Calculated properties

According to DD-PBE0 on HSE06 geometries, B at the Si position adjacent to P at the Si position in hafnon (HfSiO4) (charge -1, spin 1/2, about C1 symmetry, nucleus: P with 4 O at 1.60 to 1.68 Å, part of the defect and with the most spin) (remark: this charge is never the stable one; the isotropic part lacks core polarization) has a ³¹P isotropic hyperfine interaction a_iso of 2955 MHz and a dipolar ³¹P hyperfine coupling T (A∥ = A_iso + 2T) of 132 MHz.
At the r²SCAN on HSE06 geometries level, a P-on-In antisite defect adjacent to a P-on-In antisite defect in InP (charge +1, spin 1/2, about C1 symmetry, nucleus: P with 3 P at 2.18 to 2.26 Å, part of the defect, 2.63 Å from the atom with the most spin) (remark: this charge is never the stable one; the isotropic part lacks core polarization) shows a ³¹P isotropic hyperfine interaction a_iso of 1731 MHz and a dipolar ³¹P hyperfine coupling T (A∥ = A_iso + 2T) of 62.2 MHz.
According to PBEsol on HSE06 geometries, Zn at the Ga position adjacent to Zn at the Ga position in GaP (charge -1, spin 1/2, about C2v symmetry, nucleus: P with 2 Ga at 2.32 Å and 2 Zn at 2.39 Å, with the most spin) (remark: probably depends on the cell's size; the isotropic part lacks core polarization; in a test radical the isotropic part was over 25% off the all-electron value) has a ³¹P isotropic hyperfine interaction a_iso of 30.6 MHz and a dipolar ³¹P hyperfine coupling T (A∥ = A_iso + 2T) of 54.2 MHz.